{"formula": "Mg4ZnS4Se", "sg": "P1, No. 1", "xc": "DFT-HSE06", "energy of formation [eV/atom]": -1.39}
{"formula": "Mg4Zn4S7Se", "sg": "P3m1, No. 156", "xc": "PET-OMat-S+D3(BJ) (machine-learned potential)", "energy of formation [eV/atom]": -1.13}
{"formula": "W4Fe5Ge", "sg": "P4/mmm, No. 123", "xc": "MS-B86bl", "remark": "doubtful: it includes the strain energy of another functional's geometry", "energy of formation [eV/atom]": 0.07}
{"formula": "C16H22Br6F2N2Sn", "sg": "P-1, No. 2", "xc": "r2SCAN+D3(BJ)", "remark": "doubtful: the cell isn't fully relaxed", "energy of formation [eV/atom]": -0.38}
{"formula": "Sn2Hg2SeTe3", "sg": "R-3m, No. 166", "xc": "BEEF-vdW", "remark": "doubtful: it includes the strain energy of another functional's geometry", "energy of formation [eV/atom]": -0.10}
{"formula": "As4Te2S", "sg": "R-3m, No. 166", "xc": "vdW-DF3-opt2", "energy of formation [eV/atom]": -0.05}
{"formula": "Pb6SSeTe4", "sg": "Cm", "xc": "r2SCAN+rVV10", "remark": "doubtful: it includes the strain energy of another functional's geometry", "energy of formation [eV/atom]": -0.55}
{"formula": "InSnTe2", "sg": "P4/mmm", "xc": "SevenNet-0 (machine-learned potential)", "energy of formation [eV/atom]": -0.32}
{"formula": "Ga3As2Se", "sg": "P-3m1", "xc": "DFT (LDA)", "remark": "doubtful: it includes the strain energy of another functional's geometry", "energy of formation [eV/atom]": -0.18}
{"formula": "CrV2MoN4", "sg": "P3m1, No. 156", "case": "P3m1-ordered, unlike-pair fraction 4%", "xc": "TPSS", "remark": "doubtful: it includes the strain energy of another functional's geometry", "energy of formation [eV/atom]": -0.83}
{"formula": "ZnSnO3", "sg": "R32", "xc": "DFT (LDA)", "remark": "doubtful: it includes the strain energy of another functional's geometry", "energy of formation [eV/atom]": -1.84}
{"formula": "Ni5Au2Sn", "sg": "I4/mmm", "xc": "DFT-PBEsol", "energy of formation [eV/atom]": -0.06}
{"formula": "Pd5PbGe", "sg": "P4/mmm", "xc": "DFT-PBEsol", "energy of formation [eV/atom]": -0.41}
{"formula": "Ti3Au5", "sg": "P4/mmm, No. 123", "xc": "DFT-PBEsol", "energy of formation [eV/atom]": -0.45}
{"formula": "AgNi7", "sg": "R-3m, No. 166", "xc": "DFT-r2SCAN", "energy of formation [eV/atom]": 0.13}
{"formula": "Cd2LaPt", "sg": "Cmcm, No. 63", "xc": "DFT-HSE06", "energy of formation [eV/atom]": -0.79}
{"formula": "AuAsO2", "sg": "C2/m", "xc": "DFT (LDA)", "remark": "doubtful: it includes the strain energy of another functional's geometry", "energy of formation [eV/atom]": -0.80}
{"formula": "Ru2Sn3Pb", "sg": "Fmm2, No. 42", "xc": "optB86b-vdW", "energy of formation [eV/atom]": -0.06}
{"formula": "NbTiMoO6", "sg": "P3m1, No. 156", "xc": "DFT-HSE06", "remark": "doubtful: it includes the strain energy of another functional's geometry", "energy of formation [eV/atom]": -2.17}
{"formula": "ScTiCoZn", "sg": "P4mm", "xc": "DFT-PBEsol", "energy of formation [eV/atom]": -0.34}
{"formula": "Mn3Si", "sg": "Fm-3m", "xc": "RPA@PBEsol", "remark": "doubtful: it includes the strain energy of another functional's geometry", "energy of formation [eV/atom]": -0.33, "measured": "formation enthalpy = -0.2863 eV/atom (cubic, 298 K)"}
{"formula": "CrHf2NbN4", "sg": "I-4m2, No. 119", "xc": "PET-OMat-S (machine-learned potential)", "energy of formation [eV/atom]": -1.24}
{"formula": "NbSe3", "sg": "P21/m", "xc": "rev-vdW-DF2", "energy of formation [eV/atom]": -0.68}
{"formula": "AgAlHfSe4", "sg": "I-4, No. 82", "xc": "DFT-r2SCAN", "energy of formation [eV/atom]": -0.94}